Simulation summary

WMoBeB (Amm2); r2SCAN; mean atoms-in-molecules (AIM) basin volume for W 14.8 Å³; mean atoms-in-molecules (AIM) basin volume for Mo 14.9 Å³; mean atoms-in-molecules (AIM) basin volume for Be 2.4 Å³; mean atoms-in-molecules (AIM) basin volume for B 11.1 Å³
Na<sub>2</sub>PaU<sub>2</sub>S<sub>6</sub> (C2/m); r2SCAN+rVV10; mean atoms-in-molecules (AIM) basin volume for Na 9.4 Å³; mean atoms-in-molecules (AIM) basin volume for Pa 20.4 Å³; mean atoms-in-molecules (AIM) basin volume for U 21.0 Å³; mean atoms-in-molecules (AIM) basin volume for S 32.6 Å³
KBe<sub>4</sub>SbO<sub>7</sub> (P6<sub>3</sub>mc); r2SCAN; mean atoms-in-molecules (AIM) basin volume for K 14.2 Å³; mean atoms-in-molecules (AIM) basin volume for Be 1.4 Å³; mean atoms-in-molecules (AIM) basin volume for Sb 8.7 Å³; mean atoms-in-molecules (AIM) basin volume for O 12.5 Å³
Sc5ZrNi4 (P4/mmm); r2SCAN; mean atoms-in-molecules (AIM) basin volume for Sc 11.6 Å³; mean atoms-in-molecules (AIM) basin volume for Zr 29.7 Å³; mean atoms-in-molecules (AIM) basin volume for Ni 21.1 Å³